Calculated properties

We ran HSE06 hybrid DFT on ZnO in the wurtzite structure with 2.08% of its O atoms removed without charge compensation (stress-free, Zn48O47 cell, single domain) (remark: not checked against measurements; may be wrong, to judge by measurements) and found that its piezoelectric constant d33 is 9.4 pm/V, its piezoelectric constant d31 is -4.6 pm/V, its piezoelectric constant d15 is -9.2 pm/V and its piezoelectric constant d33,f of a clamped film (along c) is 5.15 pm/V.